Calculated properties

Ga₂V₂Zr (I4/mmm, no. 139) / r²SCAN / field gradient Vzz (Zr): 1.61 ×10²¹ V/m² / field gradient's asymmetry (Zr): 0.00 / quadrupole coupling size (Zr): 6.85 MHz / highest NQR line (Zr): 2.05 MHz / field gradient Vzz (V): -0.53 ×10²¹ V/m² / field gradient's asymmetry (V): 0.00
C₁₈H₁₆N₂S₂ (P2₁/c, no. 14) / r2SCAN+rVV10 / field gradient Vzz (N): -9.23 ×10²¹ V/m² / field gradient's asymmetry (N): 0.25 / quadrupole coupling size (N): 4.56 MHz / highest NQR line (N): 3.71 MHz / field gradient Vzz (S): -22.7 ×10²¹ V/m² / field gradient's asymmetry (S): 0.78
Sr2PdIn6 (P-3m1) / r²SCAN / field gradient Vzz (Sr): 2.10 ×10²¹ V/m² / field gradient's asymmetry (Sr): 0.00 / quadrupole coupling size (Sr): 15.5 MHz / highest NQR line (Sr): 2.58 MHz / field gradient Vzz (In): -6.10 ×10²¹ V/m² / field gradient's asymmetry (In): 0.57
LuCo2Ge2 (I4/mmm) / r²SCAN / field gradient Vzz (Lu): -5.83 ×10²¹ V/m² / field gradient's asymmetry (Lu): 0.00 / quadrupole coupling size (Lu): 492 MHz / highest NQR line (Lu): 105 MHz / field gradient Vzz (Co): -2.90 ×10²¹ V/m² / field gradient's asymmetry (Co): 0.00
BiAlMg₆ (Amm2, no. 38) / r²SCAN / field gradient Vzz (Al): 2.10 ×10²¹ V/m² / field gradient's asymmetry (Al): 0.20 / quadrupole coupling size (Al): 7.44 MHz / highest NQR line (Al): 2.21 MHz / field gradient Vzz (Bi): -8.59 ×10²¹ V/m² / field gradient's asymmetry (Bi): 0.88
Ta₂HfSi₂ (P4/mbm, no. 127) / r²SCAN / field gradient Vzz (Hf): -8.80 ×10²¹ V/m² / field gradient's asymmetry (Hf): 0.00 / quadrupole coupling size (Hf): 717 MHz / highest NQR line (Hf): 154 MHz / field gradient Vzz (Ta): 4.84 ×10²¹ V/m² / field gradient's asymmetry (Ta): 0.93
V₄SbTe₈ (F4̄3m, no. 216) / r2SCAN+rVV10 / field gradient Vzz (V): 0.93 ×10²¹ V/m² / field gradient's asymmetry (V): 0.00 / quadrupole coupling size (V): 1.17 MHz / highest NQR line (V): 0.250 MHz / field gradient Vzz (Sb): 0.00 ×10²¹ V/m²
Y₅O₁₀Se₂Br₃ (C2/m, no. 12) / r²SCAN / field gradient Vzz (Se): -36.0 ×10²¹ V/m² / field gradient's asymmetry (Se): 0.11
Ga₅AgSc₃ (P6̄2m, no. 189) / r²SCAN / field gradient Vzz (Sc): -2.42 ×10²¹ V/m² / field gradient's asymmetry (Sc): 0.32 / quadrupole coupling size (Sc): 12.9 MHz / highest NQR line (Sc): 2.72 MHz / field gradient Vzz (Ag): -1.34 ×10²¹ V/m² / field gradient's asymmetry (Ag): 0.00
Sc2HfTiP4 (P2/m) / r²SCAN / field gradient Vzz (Hf): -3.09 ×10²¹ V/m² / field gradient's asymmetry (Hf): 0.21 / quadrupole coupling size (Hf): 252 MHz / highest NQR line (Hf): 53.7 MHz / field gradient Vzz (Ti): -0.86 ×10²¹ V/m² / field gradient's asymmetry (Ti): 0.32
AlTaTiC (P6₃mc, no. 186) / r²SCAN / field gradient Vzz (C): 0.25 ×10²¹ V/m² / field gradient's asymmetry (C): 0.00
La2Rh5Ga4 (Fmmm) / r²SCAN / field gradient Vzz (La): 11.2 ×10²¹ V/m² / field gradient's asymmetry (La): 0.87 / quadrupole coupling size (La): 55.6 MHz / highest NQR line (La): 10.9 MHz / field gradient Vzz (Ga): -9.76 ×10²¹ V/m² / field gradient's asymmetry (Ga): 0.57